DFT results

B3LYP-D4/C-PCM with no outer waters run on [Cr(C5H7O2)(H2O)4]2+ (solvent: water), octahedral, quartet, ligand bound by 2 carbonyl O; ligand, in any protonation state: acetylacetonate finished: highest harmonic wavenumber = 3801 cm-1
DD-RSH-CAM run on MgO in Fm-3m, C on O's site (remark: a further charge may be stable) finished: lowest stable charge = -2 e
ωB97M(2) with measured sublimation enthalpies run on reaction Ir(EtCp)(CO)2(g) + 1/2 O3(g) → Ir(s) + cyclo[C(CHCH3)CHCHCHCH](g) + 2 CO(g) + 1/2 O2(g) + 1/2 H2O(g) (remark: the same calculation in ωB97M-V missed its lab check) finished: reaction enthalpy at 298 K = 0.60 eV
HSE06 run on α-quartz SiO2 in P3221, interstitial F next to interstitial F, charge -1, spin 1/2, about C1 symmetry, nucleus: F with 1 Si at 1.70 Å, part of the defect, 2.46 Å from the atom with the most spin (remark: this charge is never the stable one; HSE06, which gave the structure, may spread the hole too far; in a test radical the isotropic part was over 25% off the all-electron value) finished: isotropic ¹⁹F hyperfine coupling a = -21.3 MHz, axial ¹⁹F hyperfine coupling b (A∥ = a + 2b) = 6.02 MHz